Simulation summary

monoclinic Mg₂NiS₂O₆F₈ (C2/m, monoclinic) by r2SCAN+rVV10 => calculated energy gap 1.12 eV
BiHf3N2 (P63/mmc) by r2SCAN => E_f -1.16 eV per atom